{"formula": "wurtzite ZnO", "sg": "P63mc", "case": "N on O's site next to interstitial Li, charge +1, spin 1/2, about Cs symmetry, nucleus: Zn with 3 O at 1.97 to 2.00 Å and 1 N at 1.98 Å, 1.98 Å from the atom with the most spin", "xc": "HSE06 hybrid DFT", "remark": "the isotropic part lacks core polarization", "principal component of A(⁶⁷Zn) with the smallest absolute value [MHz]": -3.01, "middle ⁶⁷Zn A-tensor principal value (ordered by magnitude) [MHz]": -11.1, "⁶⁷Zn A-tensor principal value (largest by magnitude) [MHz]": -16.6}